Computed values

RhGaSe3 in P21/m; r2SCAN+rVV10; number of electrons in occupied 4s states per Ga atom 1.1; VBM-referenced center of mass of the occupied Ga 4s partial DOS -6.93 eV; number of electrons in occupied 4p states per Ga atom 1.7; number of electrons in occupied 4d states per Rh atom 8.0; VBM-referenced center of mass of the occupied Rh 4d partial DOS -2.31 eV; number of electrons in occupied 4p states per Se atom 4.3
YHI2 in R3m; r2SCAN+rVV10; number of electrons in occupied 4d states per Y atom 2.0; number of electrons in occupied 1s states per H atom 1.2; VBM-referenced center of mass of the occupied H 1s partial DOS -2.64 eV; number of electrons in occupied 5p states per I atom 5.2; VBM-referenced center of mass of the occupied I 5p partial DOS -1.95 eV